{"formula": "O_i in a-Ga-Zn-O (Ga:Zn = 2:1)", "case": "mean of the values at the individual sites", "xc": "r²SCAN + transition-state theory", "remark": "a learned potential made the glass; not checked against measurements; a lower hop is often missed", "log10 of the excess oxide-ion jump frequency per second via the lowest-barrier path, q = -2, at 100 °C": 0.5, "log10 of the excess oxide-ion jump frequency per second via the lowest-barrier path, q = -2, at 250 °C": 4.2, "log10 of the excess oxide-ion jump frequency per second via the lowest-barrier path, q = -2, at 400 °C": 6.2}
{"formula": "Ru(0001), with a full layer of H in fcc hollows", "case": "C atom (in a molecule with no bond to the surface; bonded to H, O and 2 C) of intact adsorbed AlMe2(OiPr), coverage 0.99 per nm²", "xc": "r²SCAN+rVV10", "remark": "at best metastable, as a reacted form is lower", "carbon–hydrogen bond length [Å]": 1.12, "carbon–oxygen bond length [Å]": 1.39, "length of the C–C bond [Å]": 1.52, "height h above the top non-H atom of the adsorbate-free slab [Å]": 3.5}
{"formula": "amorphous In-Ga-Zn oxide (In:Ga:Zn = 3:1:1)", "case": "O atom (bonded to 1 In and 2 Ga at 1.86 to 2.15 Å), defect-free, quenched sample 8", "xc": "r2SCAN meta-GGA", "remark": "such values missed their lab check; a learned potential made the glass", "¹⁷O quadrupole coupling constant (C_Q) [MHz]": 5.08, "EFG asymmetry parameter η": 0.45}
{"formula": "amorphous In-Ga-Zn oxide (In:Ga:Zn = 1:2:1)", "case": "O atom (bonded to 1 In, 1 Ga and 2 Zn; 2.77 Å from the defect) at an O vacancy (charge +2; the missing O was bonded to 2 In and 1 Ga; nearest metals Ga at 2.4 Å, In at 2.4 Å, In at 2.4 Å, Zn at 3.0 Å and In at 3.6 Å)", "xc": "r2SCAN meta-GGA", "remark": "not checked against measurements; a learned potential made the glass; without the cell's charged background, about 0.2 eV higher per unit of positive charge; with the core hole its sign may differ", "O 1s XPS binding energy shift (initial-state approximation) referenced to the mean of all O sites in the defect-free film [eV]": 0.82, "O 1s binding energy shift in the initial-state approximation, relative to the same atom without the defect [eV]": 0.38}
{"formula": "amorphous In-Ga-Zn oxide (In:Ga:Zn = 1:3:6)", "case": "O atom (bonded to 4 Zn; 3.98 Å from the defect) at interstitial H (charge -1; as a hydroxyl; nearest metals Ga at 2.3 Å, Zn at 2.3 Å, Zn at 2.6 Å, Zn at 2.7 Å and Zn at 2.8 Å)", "xc": "HSE06 on r²SCAN geometries", "remark": "such values missed their lab check; a learned potential made the glass; metals trap two of the electrons, and in HSE06 such forms are almost never as stable as charge +1", "¹⁷O quadrupole coupling constant (C_Q) [MHz]": 1.53}
{"formula": "bare (111)-oriented rhodium surface", "case": "C atom (bonded to H and 2 C, and to Rh of the surface; one of 5 alike) of intact adsorbed aniline, surface concentration Γ = 1.01 nm⁻²", "xc": "RPBE ΔSCF on r²SCAN+rVV10 geometries", "remark": "not checked against measurements", "core-level C 1s binding-energy shift (relative to C bonded to H and 2 C in gaseous aniline, a mean over 5 such atoms, after adding the adsorbate-free surface's work function) [eV]": -0.50}
{"formula": "GaP", "case": "Os incorporated on the Ga sublattice (Os_Ga), charge 0, spin 1/2, about C3v symmetry, nucleus: Ga with 4 P at 2.36 to 2.37 Å, 3.93 Å from the atom with the most spin, mean of 3 alike", "xc": "DD-PBE0 on HSE06 geometries", "remark": "the isotropic part lacks core polarization", "isotropic hyperfine parameter a(⁶⁹Ga) [MHz]": 207, "b(⁶⁹Ga) (axial hf term, A∥ = a + 2b) [MHz]": 8.90}
{"formula": "H-terminated Ge(001)-(2×1) except at the reaction site", "case": "reaction GeH3CH3(g) → GeH2CH3* + H* (dissociative adsorption) at the two atoms of one dimer (bare Ge and bare Ge), surface cell area 2.56 nm²", "xc": "transition-state theory on r²SCAN+rVV10", "remark": "this method missed its lab check on barriers", "log rate (base 10, s⁻¹ per free site) with the gas at 1 Torr as the initial state, at 300 °C": 0.8, "log rate (base 10, s⁻¹ per free site) with the gas at 1 Torr as the initial state, at 400 °C": 1.0, "log rate (base 10, s⁻¹ per free site) with the gas at 1 Torr as the initial state, at 500 °C": 1.1, "base-10 logarithm of the rate constant (s⁻¹) at 300 °C, with the adsorbed state as the initial state": 7.3, "base-10 logarithm of the rate constant (s⁻¹) at 400 °C, with the adsorbed state as the initial state": 8.1, "base-10 logarithm of the rate constant (s⁻¹) at 500 °C, with the adsorbed state as the initial state": 8.6}
{"formula": "Al₇BN₈", "sg": "No. 8", "case": "Au incorporated on the B sublattice (Au_B), ordered phase of the alloy", "xc": "r²SCAN with HSE06 band edges", "remark": "such peaks were too low in GaN", "PL band maximum ħω_max for radiative capture of a CBM electron in charge state -1 [eV]": 1.87}
{"formula": "baddeleyite (ZrO₂)", "case": "vacancy–Nb complex (Va_O–Nb_Zr), charge 0, spin 1/2, on the O site with 4 Zr at a mean 2.21 Å, about C1 symmetry, nucleus: Zr with 7 O at 2.05 to 2.27 Å, 3.57 Å from the atom with the most spin", "xc": "r²SCAN on HSE06 geometries", "remark": "hardly checked against measurements for such a metal; the isotropic part lacks core polarization; in a test radical the isotropic part was over 25% off the all-electron value", "b(⁹¹Zr) (axial hf coupling, A∥ = a + 2b) [MHz]": -0.35}
{"formula": "La/W co-substituted Pca2₁ Hf₀.₅Zr₀.₅O₂ (La on 6.25% of cation sites, W on 3.12% of cation sites)", "case": "no applied stress, one SQS realization with cell contents Zr₁₅Hf₁₄La₂WO₆₄", "xc": "r2SCAN meta-GGA", "remark": "not checked against measurements", "polycrystalline bulk modulus in the Hill approximation [GPa]": 175, "shear modulus (Voigt–Reuss–Hill average) [GPa]": 96}
{"formula": "the reaction MoH2(Cp)* → MoH(Cp)* + H* on Si-terminated Mo5Si3(110)", "xc": "harmonic transition-state theory on rev-vdW-DF2", "remark": "this method missed its lab check on barriers", "log10 of the rate constant of the forward reaction in s⁻¹ at 200 °C": 13.0, "log10 of the rate constant of the forward reaction in s⁻¹ at 300 °C": 13.1, "log10 of the rate constant of the forward reaction in s⁻¹ at 400 °C": 13.1, "300 °C reverse rate constant per site at unit coverages, log10(k/s⁻¹)": 10.3}